[r²SCAN] tetragonal Mg8Ni7Ru2Rh7In8 (P-4m2, #115): formation enthalpy = -0.34 eV atom⁻¹
[r²SCAN] NaLaMgTeO6 (Pc): incompressibility = 133 GPa
[r²SCAN] trigonal Na2Si(PO4)2 (P-3, #147): V/N = 11.7 Å3/atom
[G0W0 with spin-orbit coupling] cubic Na3BiO3 (I-43m, #217): calculated energy band gap = 4.86 eV
[r²SCAN+rVV10] monoclinic CrNb4V2SiO20 (P2, #3): incompressibility = 56 GPa
[r²SCAN] trigonal Ru3Zn2Si (P-3m1, #164): magnetization M = 0.23 μ_B/atom
[r²SCAN] Li3Ca2PN4 (C2/m): formation enthalpy = -0.99 eV atom⁻¹
[r²SCAN] orthorhombic NaCd2Ta2N5(110) surface (Cmc2_1, #36): surface formation energy = 1.10 J/m2
[GGA-PBEsol] monoclinic Tb2FeSi2 (C2/m, #12), compare: elements (remark: 4f moments left out): maximum atomic moment m_max at the PBEsol level = 0.00 μB
[r²SCAN] ScTiC2 (R-3m): incompressibility = 206 GPa
[G0W0 with spin-orbit coupling] Na3LiAl4Te8 (P-4): calculated energy band gap = 3.71 eV
[r²SCAN+rVV10] tetragonal CuHg3Be3AlTe8 (P-4, #81): incompressibility = 53 GPa
[HSE] triclinic La17GdO24Cl6 (P1, #1): calculated energy band gap = 4.08 eV
[r²SCAN] tetragonal VW4Ge3 (I4/mcm, #140): formation enthalpy = 0.06 eV atom⁻¹
[r²SCAN] hexagonal ScTaN2 (P6_3/mmc, #194): magnetization M = 0.00 μ_B/atom
[r²SCAN] cubic Ba2ScWO6 (Fm-3m, #225), neutral O vacancy, oxygen chemical potential at its upper limit: defect formation enthalpy ΔH_f = 6.57 eV